[HSE06] RbMgCrF6(11-20) (P312, #149), 7.8 Å thick layer: theoretical band gap = 4.6 eV
[r2SCAN] TlFeBr3(010) (Pnma, #62), 5.7 Å thick layer: theoretical band gap = 1.0 eV
[TASK] HfGeO4(100) (P4/nbm, #125), 7.6 Å thick layer: theoretical band gap = 5.4 eV
[MGGAC] Ba4AgGe(001) (C2/c, #15), 9.2 Å thick layer: theoretical band gap = 0.0 eV
[HISS+SOC] MgScCu2Ga2 (P-3m1), (11-20) surface, 4.2 Å film: theoretical band gap = 0.0 eV
[evGW0@r2SCAN] ordered Ga0.75Al0.25As0.875Sb0.125 (Cm, #8): theoretical band gap = 1.4 eV
[r2SCAN] WPd4, (001) film, about 8 Å thick, with Ni for the outermost Pd: theoretical band gap = 0.0 eV
[MS1] Ti5Pd(110) (P4/mmm, #123), 4.1 Å thick layer: theoretical band gap = 0.0 eV
[HSE06] MgGeAsP (I2_12_12_1, #24): theoretical band gap = 2.0 eV
[PBEsol] YInSe3 (R3c, #161): theoretical band gap = 1.2 eV
[optB88-vdW] Zr4IrGa (I422, #97): theoretical band gap = 0.0 eV
[MVS] TiNiZnIn(110) (F-43m, #216), 4.4 Å thick layer: theoretical band gap = 0.0 eV
[r2SCAN+D3(BJ)] ordered Mo0.5W0.5ReS2Te2 (Cm, #8): theoretical band gap = 0.0 eV
[r2SCAN] OsRuP4 (P2/m, #10): theoretical band gap = 0.7 eV
[r2SCAN+SOC] La5SiTe4(100) (I4/m, #87), 10.0 Å thick layer: theoretical band gap = 0.0 eV
[HSEsol] ZrMo2Se4Te2 (Cm, #8), two-dimensional crystal, 2-layer: theoretical band gap = 0.0 eV